Simulation summary

Formula & Symmetry & System & Functional & Remark & Average DOS within approximately ±0.4 eV of the Fermi level [states/eV per atom] \\
\hline
MoS4Ti & P-6m2 & neutral titanium self-interstitial (Ti_i), 24-atom supercell & GFN1-xTB (tight binding) & doubtful: it relaxed to a cell whose proportions differ from the given one's by over 8% & 0.751 \\
Ge2Si2TiW & F222 & substitutional vanadium impurity at the titanium site, with 16.7% vanadium & PBEsol & - & 0.411 \\